Formula	Space group	Case	Method	Remark	Result
C substituting for one Co atom at a depth of 3.0 Å in Co/Si-terminated CoSi(100)	-	C displaced from the lattice site after relaxation	BEEF-vdW on rescaled rev-vdW-DF2 geometries	the same calculation in rev-vdW-DF2 missed its lab check on pure metals; metastable, as the impurity lies lower away from the site; reference state: run without spin, though it may be magnetic	segregation energy relative to the equivalent site 4.3 Å below the surface (negative if this site is favored) -0.95 eV
oxidation of the Si–Si bond in the silicon cluster model SiF3–Si(SiH3)3 by aqueous peracetic acid	-	reactants plus 3 explicit H2O, etchant conc. 1 M, multistep oxidative route	ωB97M-V/SMD//B3LYP-D4	this method missed its lab check	Gibbs free energy of the reactant complex relative to the separated reactants at 25 °C 22.5 kJ mol⁻¹; G_rel of the Si–O bond-forming, H-transfer transition state TS1 (25 °C, zero at separated reactants) 34.5 kJ mol⁻¹; relative Gibbs energy of the intermediate adduct (25 °C, separated reactants taken as zero) 21.3 kJ mol⁻¹; free energy of the second transition state (Si–O bond forming, Si–Si and O–O bonds breaking, hydrogen transfer) with respect to the isolated reactants at 25 °C 47.3 kJ mol⁻¹; Gibbs free energy change from the separated reactants to the product complex at 25 °C -487.3 kJ mol⁻¹
pristine Cu(100)	-	ordered monolayer of the phosphonic acid C12H11O3P (R-PO(OH)2 → RPO3H* + ½ H2, R = biphenyl-4-yl), 3.94 molecules/nm², 2 per cell	optB88-vdW on rev-vdW-DF2 geometries	this kind of calculation missed its lab check; such changes were mostly too negative; noisy by about 0.05 eV	work function shift ΔΦ on coating -1.69 eV
HfCp2Me2 adsorbed on amorphous SiO2 with 4.1 Si-CH3 per nm²	-	molecular adsorbate, areal density 0.69 nm⁻²	HSE06-D3//r2SCAN+rVV10	not checked against measurements; one small patch, and a learned potential made the glass	adsorption energy E_ads (negative = exothermic) -0.74 eV
Si3N4(0001) (β phase, NH2: 6.0 nm⁻², NH: 6.0 nm⁻²)	-	Al atom (bonded to C and 2 Cl, and to N of the surface) of intact adsorbed AlMeCl2, θ = 0.67 nm⁻²	HSE06 ΔSCF on r2SCAN+rVV10 geometries	not checked against measurements	core-level Al 2p3/2 binding-energy shift (relative to Al bonded to C and 2 Cl in gaseous AlMeCl2) -3.59 eV
low-density amorphous InGaZnO4 (4.75 g/cm³)	-	O atom (bonded to 2 In and 1 Ga; 3.37 Å from the defect) at an O vacancy (charge +2; the missing O was bonded to 3 In; nearest metals In at 2.3 Å, In at 2.5 Å, In at 2.7 Å, Ga at 3.2 Å and Ga at 3.6 Å)	LAK on r2SCAN geometries	such values missed their lab check; a learned potential made the glass	¹⁷O quadrupole coupling C_Q (eQV_zz/h) 4.10 MHz
wurtzite GaN	P63mc	interstitial Si, with the pure elements as reservoirs	HSE06	a lower state may be missing; not checked against measurements	midgap formation energy 5.47 eV; ground-state defect charge for EF − EV = Eg/2 2 e; formation energy at the VBM for charge state +4 -0.90 eV; formation energy at the VBM for charge state +2 2.26 eV; formation energy at the VBM for charge state 0 8.07 eV
baddeleyite-type HfO2	-	hafnium vacancy defect, overall spin moment 1 μB when the defect charge is -1, 0 μB when it is -2, metastable arrangement when it is -1	HISS	one charge is never the lowest (negative U); the host also self-traps holes; such values missed their lab check	emission bandwidth at 0 K for hole capture by a center of charge -2 0.58 eV
a shorted capacitor of tetragonal (P4mm) BaTiO3 (001) between Pt(001) electrodes	-	21 cation planes thick, ending in TiO2, fcc Pt strained to fit the film, abrupt single-domain model, planes counted from the interface that the polarization points away from	r2SCAN+rVV10	not checked against measurements	mean Bader charge per cation in cation plane 19 2.28 e; mean Bader charge per cation in cation plane 20 1.56 e; mean Bader charge per cation in cation plane 21 2.12 e
Si vacancy with added 3 H near the interface of HfO2/SiO2 on Si0.75Ge0.25(001) strained to Si	-	3.1 Å from interface 1 into the Si0.75Ge0.25, whose upper (001) face abuts SiO2	TASK	one site in one model; the same calculation in HSE06 missed its lab check	0/-1 CTL relative to the Si0.75Ge0.25 VBM 0.66 eV
cubic Y2O3	Ia-3	Al on Y's site next to a vacancy of Y, charge -3, C1 symmetry, further mode above the host's phonon bands: the 2nd highest of 2, largest on an O with 1 Al, 2 Y and 1 O as neighbours	r2SCAN	-	harmonic vibrational wavenumber 647 cm^-1
monoclinic ZrO2	P21/c	In on Zr's site, net spin 1 μB at charge 0 and 0 μB at charge -1	HSE06	the same atoms are lower as another defect; such values missed their lab check	energy of the effective phonon mode at charge 0, 1D configuration coordinate for the 0/-1 transition 33 meV; lattice relaxation energy in charge state -1, starting from the relaxed structure of charge state 0 1.50 eV; dimensionless Huang–Rhys coupling constant S for the defect relaxing in charge state -1 from its charge 0 geometry 36; energy of the effective phonon mode at charge -1, 1D configuration coordinate for the 0/-1 transition 37 meV; emission FWHM at 0 K for electron capture in charge state 0 0.66 eV
aqueous [ZnF(H2O)5]⁺	-	octahedral, singlet	ωB97M-V/SMD//B3LYP-D4 with no outer waters	-	highest occupied MO energy -11.360 eV; ε_LUMO (orbital may be diffuse) 0.461 eV; solvation free energy (continuum model) -384.6 kJ mol⁻¹; dipole moment μ about the centre of mass 11.50 D
the gas-phase dissociative ionization e⁻ + Ga(O)Me → GaMe + O⁺ + 2 e⁻	-	-	ωB97M-V//ωB97X-D3(BJ)	not checked against measurements	0 K thermochemical limit for the reaction 18.01 eV
amorphous Al2O3 with 7.2 OH/nm²	-	reaction O-[C4H12NSi]* + AlMe3 → O-AlMe2* + [C4H12NSi]Me (AlMe3 = trimethylaluminium) at a full inhibitor layer of bis(dimethylamino)dimethylsilane (bound by SiMe2(NMe2)2 + H* → SiC4H12N* + C2H7N; 1.8 per nm²), less one molecule per cell,, surface cell area 1.11 nm², p = 10 Pa	transition-state theory on HSE06-D3(BJ)//r2SCAN+rVV10	not checked against measurements; from a constrained structure, not a true saddle; one patch of a glass that a learned potential made; other bonds change too; the slab has a lower form; with estimated vibrations	log10 of the site-normalised net rate (s⁻¹) at 150 °C, parallel reactions not considered -3.8; log10 of the site-normalised net rate (s⁻¹) at 250 °C, parallel reactions not considered -0.5; log10 of the site-normalised net rate (s⁻¹) at 350 °C, parallel reactions not considered 1.0
H3PO4-aided Si-O hydrolysis step in aqueous etching of Sn silicate (cluster model Si(OH)3-OSn(OH)3)	-	microsolvated by 3 extra waters, 1 mol/L etchant, associative route	PBE0-D3(BJ)/SMD//B3LYP-D4	this method missed its lab check; includes the metal's uptake of water; the metal may hold too few waters; forms with a further bridge, which can be much lower, were left out	ΔG‡ of TS4 (Si–O bond scission) measured from the separated reactants at 25 °C 17.4 kJ mol⁻¹; Gibbs free energy change from the separated reactants to the product complex at 25 °C -50.7 kJ mol⁻¹